Compound	Case	Method	Remark	0 K thermochemical threshold energy [eV]
electron-impact ion-pair formation of N⁺ and H⁻ from gas-phase NH	-	B2GP-PLYP-D3(BJ)//ωB97X-D3(BJ)	not checked against measurements	17.34
electron-impact ion-pair formation of Se⁺ and H⁻ from gas-phase SeH	-	CCSD(T)//ωB97X-D3(BJ)	not checked against measurements	12.03
gas-phase dissociative electron attachment e⁻ + RhCp(PF3) → RhCp⁻ + PF3	-	r²SCAN-D4//ωB97X-D3(BJ)	not checked against measurements; a ground state's spin is unsure	1.39
gas-phase dissociative ionization e⁻ + n-C3F7I → n-C3F7⁺ + I + 2 e⁻	parent molecule: heptafluoro-1-iodopropane	r²SCAN-D4//ωB97X-D3(BJ)	-	11.26
gas-phase dissociative ionization e⁻ + InCl2(OMe) → InCl(OMe)⁺ + Cl + 2 e⁻	-	ωB97M-V//ωB97X-D3(BJ)	not checked against measurements	11.50
gas-phase dissociative electron attachment e⁻ + CH2=C=O → CHCO⁻ + H	parent molecule: ketene	r²SCAN-D4//ωB97X-D3(BJ)	not checked against measurements	2.21
gas-phase dissociative ionization e⁻ + InH2(SiMe3) → InH2⁺ + SiMe3 + 2 e⁻	-	r²SCAN-D4//ωB97X-D3(BJ)	not checked against measurements	9.25
dissociative attachment process e + VO2(OH) → O + VO(OH)⁻ in the gas phase	-	r²SCAN-D4//ωB97X-D3(BJ)	not checked against measurements	4.78
gas-phase reaction e + HSCH2CH2SH → HSCHCH2SH⁺ + H + 2e with rearrangement of the fragment ion	parent molecule: 1,2-ethanedithiol	B2GP-PLYP-D3(BJ)//ωB97X-D3(BJ)	not checked against measurements	10.73
the gas-phase ion-pair formation e⁻ + CuI → Cu⁺ + I⁻ + e⁻	-	ωB97M-V//ωB97X-D3(BJ)	not checked against measurements	7.56
polar dissociation of an isolated CF2I molecule to CF2⁺ and I⁻ by electron impact	-	PBE0-D3(BJ)//ωB97X-D3(BJ)	not checked against measurements	9.26
gas-phase dissociative electron attachment e⁻ + YCl2(SMe) → YCl2⁻ + SMe	-	CCSD(T)//ωB97X-D3(BJ)	not checked against measurements	2.13
gas-phase dissociative electron attachment e⁻ + CuCp(CNMe) → CuCp + CNMe⁻ (as loosely held pieces)	CNMe: methyl isocyanide	PBE0-D3(BJ)//ωB97X-D3(BJ)	not checked against measurements	2.58
polar dissociation of an isolated HfF4(NH3) molecule to HfF3(NH3)⁺ and F⁻ by electron impact	-	ωB97M-V//ωB97X-D3(BJ)	not checked against measurements	9.53
gas-phase dissociative ionization e⁻ + FeCp → Fe + Cp⁺ + 2 e⁻	-	ωB97M-V//ωB97X-D3(BJ)	not checked against measurements; unsure, as CCSD(T) disagrees; a ground state's spin is unsure	10.66
gas-phase dissociative ionization e⁻ + Si(allyl)H3 → Si(allyl)H2 + H⁺ + 2 e⁻	-	B2GP-PLYP-D3(BJ)//ωB97X-D3(BJ)	not checked against measurements	17.53
gas-phase dissociative ionization e⁻ + Si(OH)2(OEt)2 → Si(OH)2(OEt)⁺ + OEt + 2 e⁻	-	B2GP-PLYP-D3(BJ)//ωB97X-D3(BJ)	not checked against measurements; a structure keeps a stray imaginary mode	11.59
reaction W(C2H4)(CO)5(g) + e⁻ → W(CO)5⁺(g) + C2H4(g) + 2e⁻	-	B2GP-PLYP-D3(BJ)//ωB97X-D3(BJ)	not checked against measurements	9.89
reaction InOI(g) + e⁻ → InI⁺(g) + O(g) + 2e⁻	-	PBE0-D3(BJ)//ωB97X-D3(BJ)	not checked against measurements	10.92
electron-impact ion-pair formation of Ir⁺ and O⁻ from gas-phase IrO	-	CCSD(T)//ωB97X-D3(BJ)	not checked against measurements; some of this molecule's thresholds have a large triples correction; a ground state's spin is unsure	11.91
gas-phase dissociative ionization e⁻ + SnMe2I2 → SnMe2I⁺ + I + 2 e⁻	-	r²SCAN-D4//ωB97X-D3(BJ)	not checked against measurements	9.61
gas-phase reaction e + TiCl2I → TiClI + Cl⁺ + 2e	-	CCSD(T)//ωB97X-D3(BJ)	not checked against measurements	17.40
the gas-phase dissociative electron attachment e⁻ + Ni(PH3) → Ni⁻ + PH3	-	CCSD(T)//ωB97X-D3(BJ)	not checked against measurements; some of this molecule's thresholds have a large triples correction	0.13
gas-phase reaction e + PBr2 → PBr + Br⁺ + 2e	-	r²SCAN-D4//ωB97X-D3(BJ)	not checked against measurements	14.59